Compound, Method, Remark, Distance to the closest Mo atom at the transition state for the easiest surface hop [Å], zTS − z_top(clean) for the lowest-barrier hop [Å], net Bader charge at the saddle point of the lowest-energy hopping path [e], Size of the adatom's Hirshfeld spin moment at the activated state of the easiest hop [μB]
single W adatom on Mo(110) with 0.25 ML Cr substituted into the top layer, GGA-PBEsol, the added element's arrangement is assumed, 2.33, 1.81, -0.15, 0.02